Calculated properties

## LiAg5Ge2 (Pm)
DFT-PBE results
N(E) within ~0.2 eV of E_F: 0.271 states/eV per atom

## Sn2Si3C4Ge (R3m), at 6 GPa
optB88-vdW results
N(E) within ~0.2 eV of E_F: 0.190 states/eV per atom

## MgLiH2 (P4/mmm, tetragonal)
vdW-DF results
N(E) within ~0.2 eV of E_F: 0.227 states/eV per atom
mean magnitude of the group velocity on the Fermi surface: 6.141 10⁵ m/s

## TiOCl (Pmmn), +3% biaxial strain in the (001) plane, other dimensions held
DFT-r2SCAN results
N(E) within ~0.2 eV of E_F: 0.542 states/eV per atom